Simulation summary

optB88-vdW gives HfZrCl8 [P-1] (remark: doubtful) an electron effective mass of 5.14 m_e.
optB88-vdW predicts that ordered W0.25Mo0.75Se2 [Pmm2, no. 25] ((010) plane strained biaxially by +1.5%) has an electron effective mass of 0.80 m_e.
DFT-PBE predicts that KAs4O6I [P6/mmm] (+1.5% biaxial strain in the (0001) plane, other dimensions held) has an electron effective mass of 0.37 m_e.
DFT-PBEsol gives ordered ScIn0.5Ga0.5O3 [R3, no. 146] an electron effective mass of 0.42 m_e.
DFT (LDA) gives 3R-MoS2 [R3m, no. 160] (under uniaxial strain of +2.4% in the [11-20] direction, other dimensions fixed) (remark: doubtful) an electron effective mass of 0.66 m_e. Experiment gives MoS2 (P63/mmc) an electron mass of 0.85 m_e (approximate, electron-doped surface layer, density of order 1e13 cm-2, ARPES).
DFT (LDA) gives Pb2TiSnO6 [I4/m] (-0.5% biaxial strain in the (110) plane) (remark: doubtful) an electron effective mass of 0.32 m_e.
DFT-r2SCAN predicts that Zr2N2S [P-3m1, no. 164] ((11-20) plane strained biaxially by +2.4%) has an electron effective mass of 0.43 m_e.
DFT-PBEsol predicts that Ca2SbH [P-6m2] (at 6 GPa) has an electron effective mass of 1.12 m_e.